HSE06 hybrid DFT run on zincblende cadmium sulfide (F-43m), Si_S finished: distance from the Si atom to its nearest neighbour, S (charge +4) = 2.19 Å, displacement of the Si atom from the lattice site (charge +4) = 2.48 Å, distance from the Si atom to its nearest neighbour, S (charge +2) = 2.19 Å, displacement of the Si atom from the lattice site (charge +2) = 2.63 Å, distance from the Si atom to its nearest neighbour, S (charge 0) = 2.29 Å, displacement of the Si atom from the lattice site (charge 0) = 0.84 Å
HSE06 hybrid DFT run on interstitial Si inside the layer in free-standing monolayer 2H-MoS2 (remark: the same atoms are lower as another defect; such sites, shapes and spins missed their lab check) finished: distance from the Si atom to its nearest neighbour, S (charge +1) = 2.13 Å, Bader charge of the Si atom (charge +1) = 2.04 e, net spin moment (charge 0) = 2 μB, distance from the Si atom to its nearest neighbour, S (charge 0) = 2.12 Å, Bader charge of the Si atom (charge 0) = 2.17 e, net spin moment (charge -1) = 1 μB
r2SCAN+rVV10 run on 2H-tungsten disulfide (P63/mmc), Si_i (remark: this charge state isn't settled) finished: distance from the Si atom to its nearest neighbour, S (charge -2) = 1.94 Å